TaNb2Ru5 (space group Pbam) was studied in PET-MAD-S 1.6 (machine-learned potential), where its bulk modulus equals 210 GPa.

Within PET-MAD-S 1.6 (machine-learned potential), cubic In2Ir (space group No. 225) is found to have a bulk modulus of 117 GPa.

rhombohedral Al3Ag3Co (space group No. 160) was studied in EAM (force field), where its bulk modulus equals 110 GPa.

Within GGA-PBEsol, cubic FeLaBa2O6 (space group No. 225) (remark: not the ground state) is found to have a bulk modulus of 138 GPa.

trigonal Sn8PtNi7 (space group No. 164) was studied in PET-OMat-S (machine-learned potential), where its bulk modulus equals 113 GPa.

orthorhombic SnSrBaO4 (space group No. 36) was studied in rigid-ion Morse (force field) (remark: doubtful), where its bulk modulus equals 104 GPa.

Zr2NiSi2 (space group C2/m) was studied in GGA-PBEsol, where its bulk modulus equals 167 GPa.

monoclinic Zn2Cu4Ge2SeS3Te4 (space group No. 8) was studied in PET-OMat-S (machine-learned potential), where its bulk modulus equals 56 GPa.